Compound, Symmetry, System, Functional, Remark, Result
zircon-type ScPO4, I41/amd, -, DFT (r2SCAN), -, "lowest Γ-point phonon frequency excluding acoustic modes (imaginary reported as negative) 124.7 cm^-1; mean phonon thermal conductivity κ_ph at a temperature of 300 K 17.31 W m-1 K-1; lattice thermal conductivity perpendicular to the c axis at room temperature 14.86 W m-1 K-1; κ_L,c(300 K) 22.22 W m-1 K-1; average lattice thermal conductivity of the isotopically pure crystal at room temperature 17.34 W m-1 K-1"
HgO (mercury monoxide), "P3₂21, trigonal", +4.5% biaxial strain in the (11-20) plane, rVV10, -, lowest Γ-point phonon frequency excluding acoustic modes (imaginary reported as negative) 31.39 cm^-1
Al3Ga2Sb2As3, Cm, "+1% biaxial strain in the (001) plane, other dimensions held", hybrid DFT (HSE06), -, lowest Γ-point phonon frequency excluding acoustic modes (imaginary reported as negative) 58.57 cm^-1
Sr3Fe2O5, Immm, at 4 GPa, DFT (PBEsol), doubtful, lowest Γ-point phonon frequency excluding acoustic modes (imaginary reported as negative) 95.65 cm^-1
HfTi5W2Zn4, I4/mmm, -, PET-OMat-S (machine-learned potential), -, lowest Γ-point phonon frequency excluding acoustic modes (imaginary reported as negative) 74.59 cm^-1
InMnVBr₆, "P312, trigonal", -, DFT (r2SCAN), -, lowest Γ-point phonon frequency excluding acoustic modes (imaginary reported as negative) 37.42 cm^-1
Ag₃AsO₄ (trisilver arsenate), "R3c, rhombohedral", -, DFT (PBEsol), -, lowest Γ-point phonon frequency excluding acoustic modes (imaginary reported as negative) 36.16 cm^-1
PH₄Br (phosphonium bromide), "P4/nmm, tetragonal", -, HSE06+D3, -, lowest Γ-point phonon frequency excluding acoustic modes (imaginary reported as negative) 62.61 cm^-1
Al₃P₂As, "I-4m2, tetragonal", -, DFT (PBEsol), -, lowest Γ-point phonon frequency excluding acoustic modes (imaginary reported as negative) 101.8 cm^-1; average high-frequency dielectric constant 8.714; mean phonon thermal conductivity κ_ph at a temperature of 300 K 41.40 W m-1 K-1; lattice thermal conductivity perpendicular to the c axis at room temperature 46.92 W m-1 K-1; average lattice thermal conductivity of the isotopically pure crystal at room temperature 41.40 W m-1 K-1; long-wavelength index of refraction (isotropic average) 2.952
CsCaP, P4/nmm, -, DFT (LDA), -, lowest Γ-point phonon frequency excluding acoustic modes (imaginary reported as negative) 50.38 cm^-1; average high-frequency dielectric constant 6.278; long-wavelength index of refraction (isotropic average) 2.506; n_e − n_o 0.015
AgCr₄NiS₈, "F-43m, cubic", -, DFT (PBEsol), doubtful, lowest Γ-point phonon frequency excluding acoustic modes (imaginary reported as negative) 95.73 cm^-1
TaRu5Si4, P4/mmm, at 4 GPa, DFT (r2SCAN), -, lowest Γ-point phonon frequency excluding acoustic modes (imaginary reported as negative) 32.26 cm^-1
In₅GaSe₃S₃, "P3m1, trigonal", +1.5% biaxial strain in the (0001) plane, HSE06+D3(BJ), -, lowest Γ-point phonon frequency excluding acoustic modes (imaginary reported as negative) 19.55 cm^-1
MgNb2Rh3, P4/mmm, -, PET-OMat-S (machine-learned potential), -, lowest Γ-point phonon frequency excluding acoustic modes (imaginary reported as negative) 79.45 cm^-1
Au₅GaSb, "P4/mmm, tetragonal", -, DFT (PBEsol), -, lowest Γ-point phonon frequency excluding acoustic modes (imaginary reported as negative) 31.39 cm^-1
NbW2RuN4, P3m1, -, PET-MAD-S 1.6 (machine-learned potential), -, lowest Γ-point phonon frequency excluding acoustic modes (imaginary reported as negative) 79.63 cm^-1
Heusler TiCo₂Ge, -, on the lattice of TiCo2Si, DFT (PBEsol), -, lowest Γ-point phonon frequency excluding acoustic modes (imaginary reported as negative) 230.4 cm^-1
MnNi2CuN, P4/mmm, -, hybrid DFT (HSE06), not the ground state, lowest Γ-point phonon frequency excluding acoustic modes (imaginary reported as negative) 120.4 cm^-1
WTaPd4, P4/mmm, -, PET-OMAD-S (machine-learned potential), -, lowest Γ-point phonon frequency excluding acoustic modes (imaginary reported as negative) 57.91 cm^-1
Au2CdPbS2Se2, Fmm2, on the lattice of Ag2CdPbS2Se2, DFT (r2SCAN), -, lowest Γ-point phonon frequency excluding acoustic modes (imaginary reported as negative) -25.94 cm^-1
CdZn₂HgSeTe₃, "Cm, monoclinic", +2% biaxial strain in the (001) plane, BEEF-vdW, -, lowest Γ-point phonon frequency excluding acoustic modes (imaginary reported as negative) 21.87 cm^-1
K₂SnZn₂Te₄, "C2/m, monoclinic", -, PET-MAD-S 1.6 (machine-learned potential), -, lowest Γ-point phonon frequency excluding acoustic modes (imaginary reported as negative) 42.74 cm^-1
FeGa₂Te₄, "P-42m, tetragonal", -2.4% uniaxial strain along [001], PET-OMat-S (machine-learned potential), not the ground state, lowest Γ-point phonon frequency excluding acoustic modes (imaginary reported as negative) 51.17 cm^-1
TaNbAsBi, "Pc, monoclinic", -, DFT (PBEsol), -, lowest Γ-point phonon frequency excluding acoustic modes (imaginary reported as negative) 62.25 cm^-1